DFT results

stack of α-In2Se3-type Ga2Se3 (fourfold side up), α-In2Se3-type Ga2Se3 (fourfold side down) and α-In2Se3-type Ga2Se3 (fourfold side down) (bottom to top) in AcBbA BaAcB AbBcA stacking, sites lettered from the bottom, anions in capitals by HSE06 on r2SCAN+rVV10 geometries (remark: not checked against measurements) -> calculated band-gap energy 0.42 eV
antipolar Pbca phase of HfO2 with Gd substituted on 6.25% of the cation sites and 1.56% of the O sites vacant for charge compensation, stress-free, one quasi-random Hf30Gd2O63 cell by r2SCAN meta-GGA (remark: not checked against measurements; 4f levels left out) -> calculated band-gap energy (counting any defect levels) 4.51 eV
wurtzite GaN with 16.7% Sc on the cation sublattice, (0001) film at -3% biaxial strain, one quasi-random Ga40Sc8N48 cell, lowest unconstrained path found for polarization reversal in 48 formula units by HSE06 on r2SCAN+rVV10 geometries -> calculated band-gap energy (at the transition state) 3.56 eV
layered hexagonal ZnO alloyed with Cd (25% of the cation sublattice), flat layers imposed, stress-free, one quasi-random Zn36Cd12O48 cell by HSE06 on r2SCAN+rVV10 geometries (remark: this method missed its lab check) -> calculated band-gap energy (counting any defect levels) 2.09 eV